Calculated properties

| Crystal | Case | Functional | Remark | ω_harm [cm^-1] |
|---|---|---|---|---|
| α-cristobalite SiO2(101) with 4.9 single silanols per nm² | band of the O-H stretch of weakly hydrogen-bonded OH bonded to Si and Zn (one mode per cell) at the reacting site before the step Zn-O-H* + HfCl4 → Zn-O-HfCl3* + HCl (earlier: ZnMe2 binds at O-H and loses Me as CH4, then H2O replaces the grafted group's Me with OH, releasing CH4), 1.6 nm² cell | rev-vdW-DF2 | such values missed their lab check in r2SCAN+rVV10 | 3527 |